| Crystal | Symmetry | Case | Functional | Remark | Result |
|---|---|---|---|---|---|
| pyrochlore yttrium pyrogermanate | Fd-3m | ε = +2.4% along [111], all other strain components zero | r2SCAN meta-GGA | - | hole mass (harmonic mean over directions) 1.633 m_e; energy relative to the unstrained cell 6.563 meV/atom; uniaxial stress, positive in tension 8.166 GPa |
| orthorhombic Cu3VSe2S2 | Cmm2 | -1.2% biaxial strain parallel to (010) | DFT (PBE) | - | hole mass (harmonic mean over directions) 0.627 m_e; energy relative to the unstrained cell 1.658 meV/atom; mean in-plane stress, positive in tension -0.937 GPa |
| monoclinic Sc2InGa3N6 | Pm | - | DFT (PBEsol) | doubtful | hole mass (harmonic mean over directions) 0.823 m_e |
| monoclinic GeSSe | Pc | - | TPSS | - | hole mass (harmonic mean over directions) 0.551 m_e |
| monoclinic GaTaCl8 | P2 | - | LAK | doubtful | hole mass (harmonic mean over directions) 4.149 m_e |
| CdCl2-type magnesium chloride | - | - | PBE+D3(BJ) | - | hole mass (harmonic mean over directions) 1.284 m_e |
| orthorhombic LaHfNO2 | Pmma | - | r2SCAN meta-GGA | - | hole mass (harmonic mean over directions) 0.637 m_e |
| trigonal ordered In0.5Sc0.5N | P3m1 | - | DFT (PBEsol) | doubtful | hole mass (harmonic mean over directions) 0.567 m_e |
| trigonal GaY2H9 | P-3m1 | - | revPBE | - | hole mass (harmonic mean over directions) 0.622 m_e |
| cubic barium titanate | - | +1.2% biaxial strain parallel to (001) | PW91 | doubtful | hole mass (harmonic mean over directions) 1.217 m_e |
| triclinic ordered Zr0.25Ti0.75O2 | P1 | - | r2SCAN meta-GGA | - | hole mass (harmonic mean over directions) 1.605 m_e |
| SrCaTi2O6 | Cmcm | +2% biaxial strain in the (001) plane | revPBE | doubtful | hole mass (harmonic mean over directions) 1.820 m_e |
| monoclinic ordered Sn0.5Si0.5O2 | P2 | - | PBE+D3(BJ) | - | hole mass (harmonic mean over directions) 4.389 m_e |
| trigonal ordered Ga0.5Al0.5N | P3m1 | +2.4% equibiaxial strain in (0001), other strain components zero | GLLB-SC | - | hole mass (harmonic mean over directions) 0.573 m_e |
| monoclinic Si2GeO6 | C2 | uniaxial strain ∥ [010]: -1% | optB88-vdW | doubtful | hole mass (harmonic mean over directions) 3.594 m_e |
| monoclinic Sn2Ge2SSe3 | Pm | -1.5% biaxial strain parallel to (001) | r²SCAN+rVV10 | - | hole mass (harmonic mean over directions) 0.381 m_e; energy relative to the unstrained cell 3.112 meV/atom; mean in-plane stress, positive in tension -1.386 GPa |